Calculated properties

r2SCAN+rVV10 gives the reaction Ti-O + H2 → Ti-H + H-O of one molecule with one Ti-O bond in a-SrTiO₃ (for cleavage of an individual 1.98 Å Ti–O bond chosen for a low-lying transition state, target Ti bearing 5 O, departing O shared by 3 Ti and 1 Sr at 96°, 107° and 156° to that bond) (remark: a learned potential made the glass) a theoretical zone-centre energy gap of the cell prior to the molecule's arrival of 3.64 eV and a theoretical cell bandgap at the Γ point with the molecule adjacent, prior to reaction of 3.61 eV.
r2SCAN+rVV10 predicts that the reaction Hf-O + H2 → Hf-H + H-O of one molecule with one Hf-O bond in a-Hf₂Si₂O₅N₂ (at one representative 2.11 Å Hf–O bond, attacked Hf coordinated by 4 O and 2 N, leaving O by 1 Si and 2 Hf at 97° and 100° to that bond) (remark: a learned potential made the glass) has a theoretical zone-centre energy gap of the cell prior to the molecule's arrival of 3.23 eV, a theoretical cell bandgap at the Γ point with the molecule adjacent, prior to reaction of 3.46 eV and a theoretical electronic gap of the cell at k = 0 in the transition state (TS) of 3.34 eV.